Simulation summary

With r2SCAN, we obtain for HfMnGe (No. 139) a real part of the dielectric function at 633 nm of 4.3 and an imaginary part of the relative permittivity at 633 nm of 15.
Calculations on CeCoSi (P4/nmm) with r2SCAN yield a real part of the dielectric function at 633 nm of -0.76 and an imaginary part of the relative permittivity at 633 nm of 20.
Calculations on Ce2PuO4Te (P4/mmm) with r²SCAN+U yield a real part of the dielectric function at 633 nm of 7.8 and an imaginary part of the relative permittivity at 633 nm of 0.99.
With r2SCAN, we obtain for Zr₂Mn₃Al (No. 194) a real part of the dielectric function at 633 nm of -2.8 and an imaginary part of the relative permittivity at 633 nm of 23.
Calculations on VRh₂Cu (No. 59) with r2SCAN yield a real part of the dielectric function at 633 nm of 4.0 and an imaginary part of the relative permittivity at 633 nm of 46.
With r2SCAN, we obtain for Sr₃Pd₄In₄ (No. 217) a real part of the dielectric function at 633 nm of -5.0 and an imaginary part of the relative permittivity at 633 nm of 6.8.
With r2SCAN, we obtain for Hf₈AgZn₃ (No. 123) a real part of the dielectric function at 633 nm of 6.7 and an imaginary part of the relative permittivity at 633 nm of 20.
With r2SCAN, we obtain for DyNiAl2 (Cmcm) a real part of the dielectric function at 633 nm of -1.3 and an imaginary part of the relative permittivity at 633 nm of 19.
With r2SCAN, we obtain for ScZrInGa (No. 99) a real part of the dielectric function at 633 nm of 5.1 and an imaginary part of the relative permittivity at 633 nm of 19.
Calculations on La5Rh2Pd2 (Cmce) with r2SCAN yield a real part of the dielectric function at 633 nm of -1.7 and an imaginary part of the relative permittivity at 633 nm of 18.
With r2SCAN, we obtain for V₂Cr₃Ge (No. 194) a real part of the dielectric function at 633 nm of 3.0 and an imaginary part of the relative permittivity at 633 nm of 33.
With r2SCAN, we obtain for Y₂CSb (No. 166) a real part of the dielectric function at 633 nm of 0.90 and an imaginary part of the relative permittivity at 633 nm of 11.
With r2SCAN, we obtain for La4Pd2O (I4/mmm) a real part of the dielectric function at 633 nm of 0.13 and an imaginary part of the relative permittivity at 633 nm of 15.
With r2SCAN, we obtain for Ba₅YO₆ (No. 12) a real part of the dielectric function at 633 nm of 1.7 and an imaginary part of the relative permittivity at 633 nm of 0.34.
With r2SCAN, we obtain for BaZn2Si2 (I4/mmm) a real part of the dielectric function at 633 nm of 10 and an imaginary part of the relative permittivity at 633 nm of 22.
With r2SCAN, we obtain for Y4PdIn3 (P4/mmm) a real part of the dielectric function at 633 nm of 1.5 and an imaginary part of the relative permittivity at 633 nm of 18.
With r2SCAN, we obtain for TaNbAuC (R3m) a real part of the dielectric function at 633 nm of 1.8 and an imaginary part of the relative permittivity at 633 nm of 19.
With r2SCAN, we obtain for Ni8GaSi2 (C2/m) a real part of the dielectric function at 633 nm of -7.5 and an imaginary part of the relative permittivity at 633 nm of 16.
With r2SCAN, we obtain for Pd4Pt4Al (I4/mmm) a real part of the dielectric function at 633 nm of -17 and an imaginary part of the relative permittivity at 633 nm of 18.
With r2SCAN, we obtain for MgAuZn (No. 194) a real part of the dielectric function at 633 nm of -19 and an imaginary part of the relative permittivity at 633 nm of 9.8.
Calculations on SrPt₂InGe (No. 11) with r2SCAN yield a real part of the dielectric function at 633 nm of -6.4 and an imaginary part of the relative permittivity at 633 nm of 14.
With r2SCAN, we obtain for Y6C2O2N (C2/m) a real part of the dielectric function at 633 nm of 4.6 and an imaginary part of the relative permittivity at 633 nm of 6.6.
With r2SCAN, we obtain for Ta₃NbV₈ (No. 156) a real part of the dielectric function at 633 nm of 6.0 and an imaginary part of the relative permittivity at 633 nm of 38.
Calculations on YbGa (No. 221) with r2SCAN yield a real part of the dielectric function at 633 nm of 1.5 and an imaginary part of the relative permittivity at 633 nm of 17.